First-principles data

With DFT-PBEsol, we obtain for the (100) surface of HgGeSe2 [Pmn21] (3.9 Å film) an electron affinity of 5.3 eV.
With HSE06@PBE, we obtain for the (11-20) ordered In0.5Al0.5N surface [P3m1, trigonal] (8.3 Å film) an electron affinity of 4.2 eV.
With DFT-PBEsol, we obtain for the (100) ordered Hf0.5Ti0.5O2 surface [C2, monoclinic] (7.3 Å film) an electron affinity of 4.5 eV.
With DFT-PBE, we obtain for the (0001) beta-trigermanium tetranitride surface (4.7 Å film) an electron affinity of 5.8 eV.
With DFT-HSE06, we obtain for the (11-20) ordered Cd0.5Hg0.5Se surface [P3m1, trigonal] (6.6 Å film) an electron affinity of 4.1 eV.
With rev-vdW-DF2, we obtain for a sheet of GeBiSbTe4 [P21/m] (2 layers) an electron affinity of 4.4 eV.
With SCAN, we obtain for a 2D form of TiSn2S6 an electron affinity of 5.9 eV.
Measurements on AlN (wurtzite, P63mc) find an electron affinity of 1.9 eV (298 K). With PBE+D3(BJ), we obtain for the (10-10) wurtzite aluminium nitride surface [P6_3mc, hexagonal] (8.1 Å film) an electron affinity of 3.1 eV.
Calculations on the (100) Cu3In2AlO6 surface [C2/m, monoclinic] (10.1 Å film) with DFT-PBEsol yield an electron affinity of 4.6 eV.
Experimentally, SiO2 (amorphous) has an electron affinity of 0.9 eV (300 K, approximate). Calculations on the (100) surface of SiO2 [I41/amd] (5.3 Å film) with DFT-r2SCAN yield an electron affinity of 2.3 eV.
With DFT-PBE, we obtain for the (10-10) MgCdZnTe3 surface [P6_3mc, hexagonal] (11.6 Å film) an electron affinity of 3.7 eV.
With DFT-r2SCAN, we obtain for the (010) gamma-YPS surface (16.2 Å film) an electron affinity of 1.9 eV.
With HSE06@PBE, we obtain for a sheet of W2MoTe2S2Se2 an electron affinity of 3.4 eV.
With r2SCAN+D3(BJ), we obtain for a 2D form of InSb2S4Cl [C2/m, monoclinic] (1 layer) an electron affinity of 4.4 eV.
With PBE0@PBE, we obtain for the (11-20) YAlN2 surface [P3m1, trigonal] (5.2 Å film) an electron affinity of 1.8 eV.
Calculations on a 2D form of ordered In0.5Ga0.5Se0.5Te0.5 [P3m1, trigonal] (1 layer) with DFT-r2SCAN (remark: doubtful) yield an electron affinity of 4.0 eV.